DFT-r2SCAN run on Sr2PtZn2 in C2/m finished: volume = 26 Å³/atom
r2SCAN+U run on Cu3Fe4AmO12 in Im-3 finished: volume = 10 Å³/atom
DFT-r2SCAN run on WGaAl4 in P6_322 finished: volume = 15 Å³/atom
DFT-r2SCAN run on Fe3Al2B2 in P2/m finished: volume = 10 Å³/atom
DFT-r2SCAN run on AcZnAsO in P4/nmm finished: volume = 20 Å³/atom
DFT-r2SCAN run on La2YRh in Pnma finished: volume = 30 Å³/atom
DFT-r2SCAN run on TaW6Mo in P4/mmm finished: volume = 16 Å³/atom
DFT-r2SCAN run on Sc5Mg2Pd2Au in P4/mbm finished: volume = 21 Å³/atom
DFT-r2SCAN run on MoRh7 in Fm-3m finished: volume = 14 Å³/atom
r2SCAN+rVV10 run on Cs2ZnI2Br2 in Ama2 finished: volume = 42 Å³/atom
DFT-r2SCAN run on Y2Cu2Sn in Immm finished: volume = 21 Å³/atom
DFT-r2SCAN run on Zr5Mn in C2/m finished: volume = 22 Å³/atom
r2SCAN+rVV10 run on LuAg3Cl6 in R-3 finished: volume = 24 Å³/atom
r2SCAN+rVV10 run on C13H14BrNO3S in P-1 finished: volume = 10 Å³/atom
DFT-r2SCAN run on CaY2Ni9 in R3m finished: volume = 14 Å³/atom
r2SCAN+U run on GeWF6 in R-3 finished: volume = 15 Å³/atom